Formula	Case	Functional	Remark	⁷¹Ga NMR quadrupolar coupling parameter C_Q [MHz]
low-density non-crystalline InGaZnO$_4$ (mass density 5.24 g/cm³)	Ga atom (bonded to 4 O at 1.80 to 1.89 Å), melt-quench model no. 5, without defects	HSE06 on r²SCAN geometries	such values missed their lab check; a learned potential made the glass	-15.3